Simulation summary

[r²SCAN+U] Mn2F5 (Imma): formation enthalpy = -2.85 eV atom⁻¹
[r²SCAN] YOsIrB2 (C2/c): formation enthalpy = -0.72 eV atom⁻¹
[r²SCAN+rVV10] MgPtTe2Br2 (P-3m1): formation enthalpy = -1.04 eV atom⁻¹
[r²SCAN] Ba3Al4Ge4 (P-6m2): formation enthalpy = -0.38 eV atom⁻¹
[r²SCAN] Os2HfGe (Fm-3m), no spin: formation enthalpy = -0.31 eV atom⁻¹
[GGA-PBE] ThRh3CdS2 (R-3m): formation enthalpy = -0.79 eV atom⁻¹
[HSEsol] LiCd2AlS4 (P-42m): formation enthalpy = -1.08 eV atom⁻¹
[GGA-PBE] PaCo2Si2 (I4/mmm): formation enthalpy = -0.76 eV atom⁻¹
[GGA-PBE] Ta3RhB4 (Pmmm), no spin: formation enthalpy = -0.70 eV atom⁻¹
[r²SCAN] BaRh2AsP (P4/nmm): formation enthalpy = -1.01 eV atom⁻¹
[r²SCAN+rVV10] BiAlPoTe4 (I-4): formation enthalpy = -0.21 eV atom⁻¹
[r²SCAN] BaNi(CO3)2 (R-3c): formation enthalpy = -1.90 eV atom⁻¹
[GGA-PBE] plumboselite (Pb3O2(SeO3)) (Cmc21): formation enthalpy = -1.07 eV atom⁻¹
[r²SCAN] CsAuO (I4/mmm): formation enthalpy = -0.95 eV atom⁻¹
[r²SCAN+rVV10] PbTaO4 (I-42d): formation enthalpy = -2.03 eV atom⁻¹
[r²SCAN+rVV10] Rb2AgCuF6 (P4/mbm): formation enthalpy = -2.27 eV atom⁻¹
[HSE06] CsScS2 (C2/c): formation enthalpy = -1.79 eV atom⁻¹
[GGA-PBE] BaTaF7 (R3): formation enthalpy = -3.52 eV atom⁻¹
[r²SCAN+rVV10] Cs2PoCl6 (P-3m1): formation enthalpy = -1.70 eV atom⁻¹
[r²SCAN+rVV10] NaAgI2 (I-42d): formation enthalpy = -0.79 eV atom⁻¹
[r²SCAN] NaScP2S6 (Fdd2): formation enthalpy = -1.02 eV atom⁻¹
[HSE06] beta-Ag2Te (P21/c): formation enthalpy = -0.16 eV atom⁻¹ [measured: formation enthalpy = -36 kJ/mol (monoclinic, 298 K)]
[r²SCAN+rVV10] AlSb2Te2Cl4 (P-1): formation enthalpy = -1.04 eV atom⁻¹
[r²SCAN] Tc (Im-3m): formation enthalpy = 0.23 eV atom⁻¹